{"compound": "Cs4PtO4", "space_group": "C2/m", "system": "+3% biaxial strain in the (001) plane", "method": "DFT-r2SCAN", "N(E) within ~0.2 eV of E_F [states/eV per atom]": 1.317, "elastic strain energy [meV/atom]": 8.520, "average of the two in-plane principal stresses (tension taken as positive) [GPa]": 1.769}
{"compound": "orthorhombic Ag5Al4", "space_group": "Immm, no. 71", "system": "-1.2% biaxial strain in the (010) plane", "method": "LAK", "N(E) within ~0.2 eV of E_F [states/eV per atom]": 0.315}
{"compound": "In2GeS4", "space_group": "I-4m2", "system": "at 4 GPa", "method": "DFT-r2SCAN", "N(E) within ~0.2 eV of E_F [states/eV per atom]": 0.131}
{"compound": "orthorhombic TiNi2Si6", "space_group": "Immm, no. 71", "system": "+2% biaxial strain in the (010) plane", "method": "DFT-r2SCAN", "N(E) within ~0.2 eV of E_F [states/eV per atom]": 0.447, "elastic strain energy [meV/atom]": 5.742, "average of the two in-plane principal stresses (tension taken as positive) [GPa]": 2.975}
{"compound": "orthorhombic VTiSi4", "space_group": "F222, no. 22", "method": "vdW-DF2", "N(E) within ~0.2 eV of E_F [states/eV per atom]": 0.340}
{"compound": "In4Bi", "space_group": "P-3m1", "system": "+3.6% shear strain between [0001] and [11-20]", "method": "DFT (LDA)", "N(E) within ~0.2 eV of E_F [states/eV per atom]": 0.398, "elastic strain energy [meV/atom]": 1.235, "shear stress [GPa]": 0.410}
{"compound": "tetragonal Ca2Cr2O5", "space_group": "P4/mmm, no. 123", "system": "on the lattice of Ca2Ti2O5", "method": "DFT-PBEsol", "N(E) within ~0.2 eV of E_F [states/eV per atom]": 0.592, "spin polarization near E_F [%]": 94.09, "largest single-site spin moment (m_max) [μ_B]": 2.295}
{"compound": "tetragonal CaRu2BGe2", "space_group": "P4/mmm, no. 123", "method": "BLYP", "N(E) within ~0.2 eV of E_F [states/eV per atom]": 0.367}